DFT-r2SCAN gives an O atom (bonded to 1 In, 1 Ga and 1 Zn; 2.88 Å from the defect) at an O vacancy (charge +2; the missing O was bonded to 2 Ga and 1 Zn; nearest metals Ga at 1.9 Å, Zn at 1.9 Å, Ga at 2.0 Å, Zn at 3.2 Å and Zn at 3.3 Å) in amorphous phase of InGaZnO4 (3 K/ps quench) (remark: such values missed their lab check; a learned potential made the glass) a ¹⁷O quadrupolar coupling constant C_Q of 5.16 MHz and a η_Q of 0.15.